DFT results

Substitutional Si on the O site (SiO) in rhombohedral ordered PbZr₀.₅Ti₀.₅O₃ (R3m, No. 160) (Wyckoff position 9b, coordinated by 1 Ti and 1 Zr at 2.05 Å on average) was studied in DD-RSH-CAM, where its d_min(Si–O), q = +4 equals 1.68 Å, its distance of the Si atom from the lattice site, charge +4 equals 1.99 Å, its d_min(Si–O), q = +2 equals 1.66 Å, its distance of the Si atom from the lattice site, charge +2 equals 1.40 Å, its d_min(Si–Ti), q = -2 equals 2.35 Å and its distance of the Si atom from the lattice site, charge -2 equals 0.25 Å.
The band of the symmetric Ru-C stretch of CH3 bonded to three Ru (mixed with the skeletal bend at Ru bonded to C and 9 Ru; one mode per cell) at the reacting site before the step Me* + H* → CH4 (earlier: CH4 dissociates at a bond to H) on bare ruthenium (0001) substrate (1.0 nm² surface cell) was studied in PBEsol, where its mean length of the bonds involved in the stretch equals 2.235 Å.
Carbon at a substitutional germanium site at the extrinsic stacking fault on the (111) plane in cubic Ge (germanium) (Fd-3m, No. 227) (q = 0) was studied in r2SCAN (VASP), where its net atomic charge of C from Bader analysis, site nearest the fault plane equals -1.1 e, its distance from C on the site closest to the fault plane to its nearest Ge neighbor equals 2.111 Å, its off-center displacement of C at the site closest to the fault plane equals 0.00 Å, its carbon Bader net charge away from the fault (bulk-like site) equals -1.1 e, its shortest C–Ge bond length far from the fault equals 2.113 Å and its C off-site displacement (far from the fault plane) equals 0.00 Å.
Within ωB97M-V//ωB97X-D3(BJ), the removal of one chlorine atom from an isolated Hf(CF₃)Cl₃ molecule to leave Hf(CF₃)Cl₂ (remark: not checked against measurements) is found to have a D_0 of 5.41 eV.
interstitial H near the SiO₂/4H-SiC interfaces on both polar faces (1.2 Å into the amorphous SiO2 from interface 1, the Si face, (0001), of 4H-SiC against SiO2, bonded to 1 C at charge +2, bonded to 1 Si at charge -1) was studied in r²SCAN (remark: one site in one model; shallow levels aren't counted; includes a wider rearrangement of the stack), where its stable charge state at the VBM of 4H-SiC equals 1 e and its q at E_F = E_CBM (4H-SiC) equals -1 e.
Mg in place of one Ti atom 1.8 Å below the Si-terminated C54-TiSi2(111) surface (axes a < b < c) was studied in rev-vdW-DF2 (remark: this method missed its lab check on pure metals; the clean surface is partly reconstructed), where its substitution energy E_sub (Mg on the Ti site, elemental solid reference states) equals 1.84 eV and its ΔE_seg (this site minus the equivalent site at 4.7 Å depth) equals -0.93 eV.
the C–S pair (neutral atoms, isolated) (lowest-energy state found, classical scattering from the repulsive branch, as a function of c.m. collision energy) was studied in scalar-relativistic Hartree-Fock (remark: not checked against measurements; the basis may hold a barely bound electron too tightly), where its MTCS at 3000 eV equals 0.154 Å².
The 12 O atoms (those within 4 Å of the defect) at an O vacancy (charge +2; the missing O was bonded to 1 In, 1 Ga and 2 Zn; nearest metals Zn at 2.1 Å, Zn at 2.2 Å, Ga at 2.2 Å, In at 2.3 Å and Ga at 2.9 Å) in amorphous InGaZnO₄ cooled from the melt at 3 K/ps was studied in r²SCAN (remark: not checked against measurements; a learned potential made the glass; without the cell's charged background, about 0.2 eV higher per unit of positive charge), where its initial-state contribution to the mean oxygen 1s binding-energy shift from the same atoms in the absence of the defect equals 0.16 eV.
Within r²SCAN, an In atom (bonded to 5 O; 3.84 Å from the defect) at an O vacancy (charge 0; the missing O was bonded to 2 In and 3 Zn; nearest metals Zn at 2.0 Å, In at 2.0 Å, Zn at 2.1 Å, In at 2.2 Å and Zn at 2.5 Å) in amorphous oxide of In and Zn in the atomic ratio 1:2 (remark: not checked against measurements; a learned potential made the glass; it may ionize in a larger cell; with the core hole its sign may differ) is found to have an In 1s binding energy shift in the initial-state approximation, relative to the In mean in the pristine film of 0.16 eV and an In 1s binding energy shift without final-state effects, relative to the same atom in the absence of the defect of -0.09 eV.
near-interfacial O_i defect in an a-SiO₂/a-InGaZnO₄ stack (0.4 Å into the amorphous InGaZnO4 from interface 2, bonded to 1 O + 1 Si at charge +1, bonded to 1 Si + 1 Zn at charge -2) was studied in HSE06 (remark: one site in one model; the glass itself may hold the carrier; the defect moves or rebonds away from this site; this method missed its lab check), where its defect level (+1/0) above E_V of a-InGaZnO₄ equals 0.74 eV, its thermodynamic transition level (+1/0), energy below the conduction band minimum of amorphous InGaZnO₄ equals 1.88 eV, its defect level (+1/0) above E_V of a-SiO₂ equals 1.90 eV and its thermodynamic transition level (+1/0), energy below the conduction band minimum of amorphous SiO₂ equals 5.57 eV.
Within a collision-limit estimate on ωB97M(2)//PBE0-D3(BJ), the gas-phase reaction Sn(CH2Ph)Cl3 → SnCl3 + CH2Ph (remark: not checked against measurements) is found to have an upper bound on log10(k∞/s⁻¹) at 200 °C of -7.5, an upper bound on log10(k∞/s⁻¹) at 300 °C of -2.7 and an upper bound on log10(k∞/s⁻¹) at 400 °C of 0.6.
Within RPBE, Ti on Si's site paired with one Si vacancy in TiSi (Pnma) (remark: the same calculation in r2SCAN missed its lab check on diffusion in compounds; uses lower magnetic states in which it wasn't relaxed) is found to have a migration energy E_m (∥ b) of 1.32 eV and an activation energy for diffusion along b (formation + migration), stoichiometric crystal at 300 °C of 5.81 eV.
the gas-phase dissociative electron attachment e⁻ + InH2(NMe2) → InH2⁻ + NMe2 was studied in B2GP-PLYP-D3(BJ)//ωB97X-D3(BJ) (remark: not checked against measurements), where its thermochemical threshold E_th(0 K) equals 1.46 eV.
(O₂)_i in amorphous In–Ga–Zn–O (In:Ga:Zn = 5:1:6) (at a site beside a void where it rests at charge 0 as a triplet O2 molecule, with O bonded to In at 2.64 Å, and O bonded to Zn at 2.29 Å, Zn at 2.38 Å, Fermi level at the conduction band minimum, against O2 gas) was studied in HSE06 (remark: a learned potential made the glass; not checked against measurements, and a related check on crystals missed; without dispersion; one site in one model), where its E_f (q = 0) equals 1.41 eV.
magnesium- and zirconium-codoped wurtzite AlN, with 16.7% and 16.7% of cation sites occupied, respectively ((0001) film, biaxial strain ε = +1%, one Al₃₂Mg₈Zr₈N₄₈ quasirandom cell, no domain walls) was studied in r2SCAN+rVV10, where its e33 (clamped-ion) equals -0.41 C/m², its e33 (internal-strain contribution) equals 3.10 C/m² and its clamped-ion elastic constant C33 equals 373 GPa.
Within dielectric-dependent range-separated hybrid r2SCAN, Se-site Sn in free-standing 2H-WSe₂ single layer (remark: a charge is only barely stable) is found to have a thermodynamically stable charge state with the Fermi level at mid-gap of 0.00 e, a most positive thermodynamically stable charge of 1 e and a most negative stable charge state of -2 e.
aqueous Si–N bond cleavage by HF and H₃O⁺ at a Si(OH)-NH corner site of the Si₄(NH)₆ cage model of silicon nitride (other corners H-terminated) (extra explicit H2O: 3, etchant: 1 mol/L, preassociated, pathway: direct, no adduct) was studied in ωB97M-V/C-PCM//B3LYP-D4 (remark: this method missed its lab check; the change with temperature is unreliable; ωB97M-V's Si-N barriers are far below those from measured etch rates), where its per-bond log10 TST rate (rate in s⁻¹) for 1 M preassociated etchant at T = 80 °C equals 10.8.
the formation of neutral [Ca(HO₂)(OH)(H₂O)₅] and H⁺ from the [Ca(HO₂)(H₂O)₆]⁺ cation in water (ligand, in any protonation state: peroxide) was studied in ωB97M-V/SMD//B3LYP-D4 with 12 explicit outer waters (remark: this method missed its lab check; the method's mean absolute error on like measurements is 1.6 log units), where its pK_a at 25 °C equals 14.2 and its ΔG°_rxn(25 °C) equals 81.3 kJ mol⁻¹.
Within optB88-vdW//rev-vdW-DF2, CH₃CC(ads) → CH₂CC(ads) + H(ads) on NiSi(111) with mixed Ni/Si termination (remark: not checked against measurements) is found to have a reaction energy relative to isolated adsorbed species, without coadsorbate interactions of -0.30 eV.
an MFM capacitor at 0 V (ferroelectric: Pca21 Hf₀.₅Zr₀.₅O₂ (001), both electrodes: Ir (001)) (abrupt monodomain MFM stack, ordered alloy of 8 cation layers, fcc Ir strained to the ferroelectric's lattice, P with respect to cubic fluorite, layers numbered from tail to head of P) was studied in r2SCAN+rVV10 (remark: not checked against measurements; the electrode is strained by up to 7.4%; an electrode reconstructed), where its cation ⟨q_Bader⟩ in cation layer 7 equals 2.67 e and its cation ⟨q_Bader⟩ in cation layer 8 equals 2.44 e.
one Pt atom on free-standing monolayer h-BN with a single B vacancy, at 4% biaxial tension (adsorption site, 71-atom periodic sheet) was studied in r2SCAN+rVV10, where its energy of the highest occupied state referenced to the atom-side vacuum level equals -4.52 eV and its bottom empty electronic level, measured from the vacuum level on the side where the atom sits equals -3.99 eV.
The vacancy-Si pair (VAs–SiGa) in GaAs (gallium arsenide) (total magnetic moment 1 μB for q = +1 and 0 μB for q = 0) was studied in DD-r2SCAN (remark: one charge is never the lowest (negative U); such values missed their lab check), where its vertical photoluminescence energy for electron capture at charge +1 equals 0.67 eV, its vertical photoionization energy for electron emission from charge state 0 equals 1.26 eV, its vertical optical emission energy, defect to valence band, charge 0 before capture equals 0.09 eV and its vertical hole photoionization energy of the defect in charge state +1 equals 0.68 eV.
Within RPBE, a single manganese atom on the (111) face of nickel (remark: the same calculation in r2SCAN+rVV10 missed its lab check on metal adatoms) is found to have an adsorption energy referenced to the isolated gas-phase atom (negative if bound) of -2.904 eV.
Sb at a substitutional site (SbSi) in Si (silicon) (+1 charge state, excluding phonon scattering by free carriers) was studied in r2SCAN + T-matrix and Boltzmann transport (remark: this method missed its lab check on dopants that give free carriers), where its critical defect density n_c for a 10% loss of lattice thermal conductivity (LTC) at 300 K equals 3.3e+18 cm^-3 and its critical defect density n_c for a 50% loss of lattice thermal conductivity (LTC) at 300 K equals 7.7e+19 cm^-3.
Within LAK on r2SCAN geometries, R3m InGaZnO₄ with Al substituted for 6.25% of the Zn atoms (7.7×10²⁰ cm⁻³) (gallium and zinc occupying different crystal layers, neutral dopant superlattice, r2SCAN cell parameters of the undoped host, SOC excluded) (remark: not checked against measurements) is found to have a shift of the valence band maximum on doping, referenced to the host atomic cores of -0.059 eV, an unfolded spectral weight of the valence band maximum of 85 %, a proportion of the VBM wavefunction residing on Al of 0.1 %, a conduction-band shift ΔE_c relative to the undoped crystal, aligned at the host cores of -0.021 eV, a fraction of spectral weight preserved at the conduction band edge of 100 % and an Al-projected weight of the conduction-band edge of 0.4 %.
Within transition-state theory on r2SCAN+rVV10, the reaction MoCl5 → MoCl4* + Cl* at a full inhibitor layer of butylamine (bound by BuNH2 → C4H10N* + ½ H2; 6.1 per nm²), less one molecule per cell, on bare W(110) (1.48 nm² cell, gas at 10 Pa) (remark: not checked against measurements; from a constrained structure, not a true saddle; other bonds change too; the adsorbed precursor is ionized, so this holds only at about one per cell; the inhibitors move aside, over an unknown barrier; the top may be a constrained point on the way into the layer; with estimated vibrations) is found to have a log10 of the pre-exponential factor for the reaction from the adsorbed state in s⁻¹ at 400 °C of 12.2 and a lg(k/s⁻¹) for the reaction starting from the adsorbed state, 400 °C of 4.9.
free-standing GaSe monolayer with S at the Se site was studied in r2SCAN+rVV10 (remark: such values missed their lab check), where its charge-state transition level (0/2−) referenced to the VBM equals 3.16 eV, its charge-state transition level (0/2−) under the CBM equals -0.57 eV and its (0/-2) charge transition level relative to the vacuum level equals -2.92 eV.
Within HSE06, substitutional S on the F site (SF) in rhombohedral yttrium oxyfluoride (R-3m, No. 166) is found to have a d_min(S–O), q = +5 of 1.54 Å, a distance of the S atom from the lattice site, charge +5 of 2.25 Å, a d_min(S–O), q = +1 of 1.72 Å and a distance of the S atom from the lattice site, charge +1 of 0.67 Å.
A Zn atom (neighbours O at 1.93, 2.12 and 2.18 Å; H at 1.56 Å; nearest metal Ga at 3.01 Å; 1.56 Å from the defect) at interstitial H (charge -1; as H on metal; nearest metals Zn at 1.6 Å, Ga at 2.6 Å, Ga at 2.7 Å, Ga at 3.1 Å and Ga at 3.1 Å) in amorphous In-Ga-Zn oxide (In:Ga:Zn = 2:3:1) was studied in LAK on r2SCAN geometries (remark: such values missed their lab check; a learned potential made the glass; usually not the lowest form at this charge), where its ⁶⁷Zn NMR quadrupolar coupling parameter C_Q equals -41.7 MHz and its asymmetry parameter of the nuclear quadrupole interaction equals 0.43.
Within ωB97M-V//ωB97X-D3(BJ), electron ionization of gaseous PtO with loss of a neutral oxygen atom to leave Pt⁺ + 2e⁻ (remark: not checked against measurements; unsure, as CCSD(T) disagrees; includes a large, rough spin-orbit shift) is found to have a thermochemical threshold E_th(0 K) of 12.33 eV.
The reaction [C4H9S]* + AlEt3 → Et* + [C4H9S]AlEt2 (AlEt3 = triethylaluminium) at a full inhibitor layer of butanethiol (bound by BuSH → C4H9S* + ½ H2; 5.9 per nm²) on Mo(110) (clean surface) (10 Pa gas pressure, 1.54 nm² cell) was studied in transition-state theory on r2SCAN+rVV10 (remark: not checked against measurements; from a constrained structure, not a true saddle; with estimated vibrations), where its log10 of the pre-exponential factor for the reaction from the adsorbed state in s⁻¹ at 250 °C equals 10.7 and its lg(k/s⁻¹) for the reaction starting from the adsorbed state, 250 °C equals -24.5.
Within RPBE on rescaled r2SCAN geometries, a free-standing [100] NW (diameter 0.82 nm) of cubic RuAl (ruthenium aluminide) (Pm-3m, No. 221) (Al₆Ru₆ per period, 12 atoms in total) (remark: functionals differ widely on its moments) is found to have a density of states at the Fermi level of 0.920 states/(eV atom).